{"formula": "HfZrSnSe6", "sg": "R3", "xc": "DFT (PBEsol)", "density of states within about 0.4 eV of the Fermi level [states/eV per atom]": 0.232}
{"formula": "Fe4SbAs", "sg": "Imma", "xc": "DFT (PBEsol)", "density of states within about 0.4 eV of the Fermi level [states/eV per atom]": 0.971, "spin polarisation near the Fermi level [%]": -24.00, "largest spin moment on one atom [μB]": 2.535}
{"formula": "Sn4SiGe5", "sg": "Imm2", "xc": "DFT (LDA)", "density of states within about 0.4 eV of the Fermi level [states/eV per atom]": 0.115}
{"formula": "ScCoAl2", "sg": "P4/mmm", "xc": "DFT (LDA)", "density of states within about 0.4 eV of the Fermi level [states/eV per atom]": 0.713}
{"formula": "tantalum diselenide", "sg": "P-6m2", "xc": "HSE06+D3(BJ)", "density of states within about 0.4 eV of the Fermi level [states/eV per atom]": 0.545}
{"formula": "Ga4B3Sb7", "sg": "R3m", "xc": "MS1", "density of states within about 0.4 eV of the Fermi level [states/eV per atom]": 0.054}
{"formula": "rock-salt titanium carbide", "xc": "DFT (r2SCAN)", "density of states within about 0.4 eV of the Fermi level [states/eV per atom]": 0.141}
{"formula": "BaSrNb2O6", "sg": "Fm-3m", "xc": "WC", "density of states within about 0.4 eV of the Fermi level [states/eV per atom]": 0.248}
{"formula": "Au3CuAg2", "sg": "C2/m", "xc": "DFT (PBEsol)", "density of states within about 0.4 eV of the Fermi level [states/eV per atom]": 0.262, "shear modulus (Hill average) [GPa]": 33.27, "Young's modulus (Hill average) [GPa]": 93.11, "highest zone-centre vibration of the computed cell [cm⁻¹]": 179.4, "energy of mixing from AuCu and AuAg in the P4/mmm structure [meV/atom]": 28.73, "Poisson's ratio (Hill average)": 0.399}
{"formula": "GaAl2AsN2", "sg": "P3m1", "xc": "AM05", "density of states within about 0.4 eV of the Fermi level [states/eV per atom]": 0.126}
{"formula": "NiPdCu8In2", "sg": "Immm", "xc": "DFT (PBEsol)", "density of states within about 0.4 eV of the Fermi level [states/eV per atom]": 0.398, "highest zone-centre vibration of the computed cell [cm⁻¹]": 248.2}
{"formula": "CaCdSi", "sg": "Cmcm", "xc": "r2SCAN-L", "density of states within about 0.4 eV of the Fermi level [states/eV per atom]": 0.173}